{"compound": "BaSrZrTiO6", "space_group": "Pmm2, orthorhombic", "method": "HSE06 hybrid DFT", "remark": "doubtful: it includes the strain energy of another functional's geometry", "Ba2ZrTiO6–Sr2ZrTiO6 mixing energy (P4mm endmembers as reference) [meV per atom]": 4.015}